Simulation summary

Task: estimate the r²SCAN result for PdRh4Ru (space group P4/mmm).
Answer: mean atoms-in-molecules (AIM) basin volume for Ru 13.4 Å3, mean atoms-in-molecules (AIM) basin volume for Rh 13.9 Å3 and mean atoms-in-molecules (AIM) basin volume for Pd 14.2 Å3